At the harmonic transition-state theory on rev-vdW-DF2 level, decomposition of surface-bound Ni(cyclo-CCHCHCHCH)(CH2CHCH2) to adsorbed Ni(CH2CHCH2) and adsorbed cyclo-CCHCHCHCH on nickel (111) (remark: this method missed its lab check on barriers; an adsorbate's ring lies on the surface, and has nearly left its metal; no saddle, and the path may rise further) shows a log10(kf/s⁻¹) at 200 °C of 4.4, a log10(kf/s⁻¹) at 300 °C of 6.0 and a log10(kf/s⁻¹) at 400 °C of 7.1.